Computed values

At the HSE06 level, Ca2SnS2O2 (space group Pbam) (remark: doubtful: the cell and its end members may not have kept one structure) shows an energy relative to the composition-weighted average of Ca2SnO4 and Ca2SnS4 in their Pbam forms of 209.6 meV per atom.